| Crystal | Space group | Case | experiment | Method | Result |
|---|---|---|---|---|---|
| TiBaO2F | P4/mmm | - | - | DFT (PBE) | enthalpy of formation -3.1 eV atom⁻¹ |
| antifluorite sodium telluride | - | - | - | r2SCAN+rVV10 | bulk modulus B 22 GPa |
| Ga3Al2As5 | Cm | - | - | r2SCAN meta-GGA | volume 23 Å3/atom |
| HgTl2O2 | C2/m | - | - | r2SCAN+rVV10 | mass density 10.16 g/cm³; cohesive energy per atom 2.83 eV atom⁻¹ |
| Al2Ru4FeTi | I41/amd | - | - | r2SCAN meta-GGA | total magnetic moment per atom 0.0 μ_B/atom |
| ThGeO4 | I41/a | - | density 8.05 g/cm³ (scheelite (α), X-ray density) | DFT (PBE) | mass density 7.83 g/cm³; E_hull (compound itself excluded from the hull) 24 meV per atom; cohesive energy per atom 6.50 eV atom⁻¹ |
| RbCsSe | P4/nmm | - | - | DFT (PBEsol) | mass density 3.69 g/cm³ |
| Ti2N2BrCl | Pmmn | - | - | r2SCAN+D3 | enthalpy of formation -1.7 eV atom⁻¹ |
| Ti2MoIn | F-43m | - | - | r2SCAN meta-GGA | maximum local magnetic moment 1.41 Bohr magnetons; μ_0M 0.07 T; absolute value of the spin polarization at E_F 8 %; energy advantage of parallel spin alignment over the best alternative arrangement -40 meV per magnetic atom |
| SnBaAg2Se4 | I222 | - | - | r2SCAN meta-GGA | enthalpy of formation -0.9 eV atom⁻¹ |
| Cr3Fe2CaO8 | R-3m | - | - | r2SCAN meta-GGA | volume 11 Å3/atom |
| Cd3TeO6 | R3 | - | - | r2SCAN meta-GGA | mass density 7.21 g/cm³; E_hull (compound itself excluded from the hull) 12 meV per atom; cohesive energy per atom 3.55 eV atom⁻¹ |
| KOsO4H2 | C2221 | - | - | r2SCAN meta-GGA | total magnetic moment per atom 0.0 μ_B/atom |
| Bi7Mg8Gd2 | R-3m | - | - | r2SCAN+rVV10 | volume 29 Å3/atom |
| PtLaAsO6 | P312 | - | - | r2SCAN meta-GGA | volume 13 Å3/atom |
| aragonite-type strontium carbonate | - | - | - | HSE06 hybrid DFT | calculated electronic band gap 6.5 eV |
| Co2C3N6 | R-3c | - | - | r2SCAN meta-GGA | total magnetic moment per atom 0.0 μ_B/atom |
| BeGdSi | I41md | - | - | r2SCAN meta-GGA | mass density 6.02 g/cm³; cohesive energy per atom 4.80 eV atom⁻¹; density of states at the Fermi level 0.458 per eV per atom |
| CrSrKF6 | I-4 | - | - | r2SCAN+U | enthalpy of formation -3.5 eV atom⁻¹ |
| TiSiAs | C2/m | - | - | r2SCAN+rVV10 | total magnetic moment per atom 0.0 μ_B/atom |
| CuNi4SrSi3 | Cmcm | no spin | - | r2SCAN meta-GGA | mass density 6.07 g/cm³; cohesive energy per atom 4.75 eV atom⁻¹; density of states at the Fermi level 0.40 per eV per atom |
| P2TeO7 | P1 | - | - | r2SCAN meta-GGA | calculated electronic band gap 4.5 eV |
| VTlNa2Se4 | I-42m | - | - | r2SCAN+rVV10 | enthalpy of formation -0.9 eV atom⁻¹ |
| AcYCl6 | P-3 | - | - | r2SCAN+rVV10 | total magnetic moment per atom 0.0 μ_B/atom |
| TlRh6NdB2 | Fm-3m | - | - | DFT (PBEsol) | enthalpy of formation -0.4 eV atom⁻¹ |
| HgIBr | P212121 | - | - | r2SCAN+rVV10 | bulk modulus B 12 GPa |
| MnTlBr4 | R-3 | - | - | r2SCAN meta-GGA | mass density 5.00 g/cm³; E_hull (compound itself excluded from the hull) 47 meV per atom; cohesive energy per atom 2.72 eV atom⁻¹ |
| AlSiN2H | Pca21 | - | - | DFT (PBE) | volume 13 Å3/atom |
| ZnSb2O6 | P-31m | - | - | r2SCAN+rVV10 | total magnetic moment per atom 0.0 μ_B/atom |
| copper(II) nitrate | P-1 | - | - | DFT (PBEsol) | maximum local magnetic moment 0.51 Bohr magnetons; μ_0M 0.00 T |
| AgCsH2 | C2/c | - | - | r2SCAN meta-GGA | volume 22 Å3/atom |
| HfCuLi2O4 | Imm2 | - | - | r2SCAN meta-GGA | mass density 6.81 g/cm³; E_hull (compound itself excluded from the hull) 57 meV per atom; cohesive energy per atom 5.48 eV atom⁻¹ |